* cubic Ti₆AlGaC₂ in Fm-3m: GGA-PBEsol volume 14.1 Å^3/atom
* cubic LiScAuGa in F-43m: GGA-PBEsol incompressibility 100 GPa
* tetragonal NaLiSrSiO₄ in I-4, biaxially strained by -3% in the (001) plane: GW (G₀W₀@PBE) calculated minimum direct band gap 7.454 eV
* Cd5S2Te3 in I-4m2: r²SCAN ΔEf -0.64 eV per atom
* rhombohedral Co₂NiGe₂ in R3m: r²SCAN lowest optical phonon frequency at Γ (imaginary shown as negative) 127.5 1/cm
* trigonal ScHfSnN in P-3m1: r²SCAN electronic DOS in a window of about ±0.2 eV centered on the Fermi energy 0.315 states/eV per atom
* CaCdAgIn in F-43m: HSE lowest optical phonon frequency at Γ (imaginary shown as negative) 72.59 1/cm
* monoclinic NaGaGeSe₂S₂ in C2: vdW-DF3-opt2 volume 25.4 Å^3/atom
* monoclinic BaSr₃Mg₂As₃P in Cm: r²SCAN low-frequency dielectric constant 14.5
* monoclinic V₃CoIr₂ in C2/m: MACE-MPA-0 (machine-learned potential) incompressibility 243 GPa
* orthorhombic SbNS₂Cl₆ in Immm, external pressure of 1 GPa: rVV10 (remark: without LO-TO splitting) top zone-centre optical mode 1468 1/cm
* rhombohedral HfMo₂Si₂C₅ in R3m: r²SCAN ρ 6.496 g/cm^3, mean distance to the closest neighbouring atom 1.959 Å, unit-cell parameter a 3.207 Å, c lattice constant 41.90 Å, average distance from the Mo site to its 4 nearest neighbors 2.046 Å
* orthorhombic Nb₃MoW in Cmcm: r²SCAN average distance d_avg from W to the 8 nearest atoms 2.788 Å
* tetragonal Ni₂RhAl in P4/mmm: PET-OMat-S (machine-learned potential) lowest optical phonon frequency at Γ (imaginary shown as negative) 164.4 1/cm
* Pb2CdSnTe4 in R3m: LDA volume 30.2 Å^3/atom
* monoclinic ScAl₃N₄ in Pm, biaxially strained by +1% in the (100) plane: GLLB-SC calculated energy gap 5.80 eV